DFT results

r2SCAN+rVV10 run on Ge(100) (2×1) reconstructed surface with every dimer atom capped by one H, Si2H6 adsorbed, 1.28 nm² cell finished: nearest-neighbor distance from the molecule's Si to surface H = 2.84 Å